We ran PBEsol on HSE06 geometries on a defect pair of a Ti-for-Al substitution and an Y-for-Al substitution in AlN (charge 0, spin 1/2, about Cs symmetry, nucleus: Al with 4 N at 1.87 to 1.90 Å, 3.17 Å from the atom with the most spin, mean of 2 alike) (remark: the isotropic part lacks core polarization) and found that its isotropic ²⁷Al hyperfine coupling a is 17.1 MHz and its axial ²⁷Al hyperfine coupling b (A∥ = a + 2b) is 1.15 MHz.